First-principles data

4H-carborundum, defect pair of a Ti substitutional on Si and a Mg substitutional on Si, 4H, charge state 0, S = 1, kk configuration on the Si sublattice, approx. C1 symmetry by DD-PBE0 on HSE06 geometries (remark: such values missed their lab check; the ground state is unsure; not corrected for spin contamination) => electron spin dipole-dipole part of the fine-structure parameter D 1297 MHz, magnitude of the spin-spin contribution to the fine-structure parameter E 323 MHz